First-principles data

r²SCAN+rVV10 predicts that o-Hf0.5Zr0.5O2 (Pca2₁, polar) with 1.56% of O sites vacant and uncompensated ((111) film at +2% biaxial strain, one quasi-random Hf16Zr16O63 cell) has a density ρ of 8.071 g/cm3 and an effective polar phonon frequency ω_eff of 289 cm-1.

r²SCAN+rVV10 gives wz-Zn0.67Mg0.33O with Sn and compensating vacancies on 4.17% and 4.17% of the cation lattice sites, respectively (stress-free, one quasi-random Zn28Mg16Sn2O48 cell) a density ρ of 4.778 g/cm3, an effective frequency of polar phonons polarised perpendicular to c of 439 cm-1 and a c-axis effective polar phonon wavenumber of 321 cm-1.

rev-vdW-DF2 gives solid C14H36N8Si (SMILES CN(C)C(=N[Si](N=C(N(C)C)N(C)C)(N(C)C)N(C)C)N(C)C) (molecular crystal, space group P21/c, 4 formula units per primitive cell, hypothetical packing copied from the Ge analogue) a density ρ of 1.170 g/cm3 and a length of the crystallographic unique axis of 15.659 Å.

r²SCAN+rVV10 predicts that polar orthorhombic (Pca21) ZrO2 with N on 3.12% of the anion sites and compensating vacancies on 1.56% of the O sites ((001) film at +2% biaxial strain, Zr32O61N2 cell) has a density ρ of 5.819 g/cm3 and an effective polar phonon frequency ω_eff of 287 cm-1.

r²SCAN+rVV10 predicts that monoclinic (P21/c) ZrO2 with Ba on 6.25% of the cation sites and W on 6.25% of the cation sites (stress-free, one quasi-random Zr28Ba2W2O64 cell) has a density ρ of 6.010 g/cm3 and an effective polar phonon frequency ω_eff of 304 cm-1.

r²SCAN+rVV10 gives o-Hf0.25Zr0.75O2 (Pca2₁, polar) with 4.69% of O sites vacant and uncompensated (stress-free, one quasi-random Zr24Hf8O61 cell) a density ρ of 7.115 g/cm3 and an effective polar phonon frequency ω_eff of 316 cm-1.

r²SCAN+rVV10 gives monoclinic Hf0.5Zr0.5O2, space group P21/c, doped with barium (3.12% of cation sites) and containing 1.56% compensating oxygen vacancies (clamped to the polar phase's (111) plane at +1% biaxial strain, in its own lowest orientation, one quasi-random Zr16Hf15BaO63 cell) a density ρ of 8.201 g/cm3 and an effective polar phonon frequency ω_eff of 335 cm-1.

r²SCAN+rVV10 predicts that t-HfO2 (space group P42/nmc) co-doped with 6.25% Gd and 6.25% Sc on cation sites plus 3.12% compensating V_O per O site (stress-free, one quasi-random Hf28Gd2Sc2O62 cell) (remark: the tetragonal cell is distorted, and is tetragonal only on average) has a density ρ of 9.964 g/cm3 and an effective polar phonon frequency ω_eff of 269 cm-1.

r²SCAN+rVV10 gives B and La co-doped wurtzite AlN (8.33% and 8.33% of cation sites, respectively) (stress-free, one quasi-random Al40B4La4N48 cell) a density ρ of 3.763 g/cm3, an effective frequency of polar phonons polarised perpendicular to c of 561 cm-1 and a c-axis effective polar phonon wavenumber of 548 cm-1.

r²SCAN+rVV10 predicts that polar orthorhombic HfO2 (space group 29) with cation-site Tb at 12.5% and compensating O vacancies on 3.12% of the O sublattice (stress-free, one quasi-random Hf28Tb4O62 cell) has a density ρ of 10.116 g/cm3 and an effective polar phonon frequency ω_eff of 289 cm-1.

r²SCAN+rVV10 gives tetragonal (P42/nmc) Hf0.5Zr0.5O2 with Y on 6.25% of the cation sites and compensating vacancies on 1.56% of the O sites (stress-free, one quasi-random Hf15Zr15Y2O63 cell) a density ρ of 8.132 g/cm3 and an effective polar phonon frequency ω_eff of 202 cm-1.

DFT-PBEsol gives randomly placed Mo vacancies in MoSi2 in I4/mmm (3.2 per 100 lattice sites, or 10% of the Mo sites) a density ρ of 6.02 g/cm3 and a (V − V_perfect)/V_perfect at equal number of lattice sites (uncertainty ≥ 0.5 pp) of -0.9 %.